DFT results

MoRbCl6 (space group Cm) by r2SCAN+U+rVV10 → E_form -1.27 eV atom⁻¹
MnV4O12 (space group P1) by r2SCAN+U → E_form -2.15 eV atom⁻¹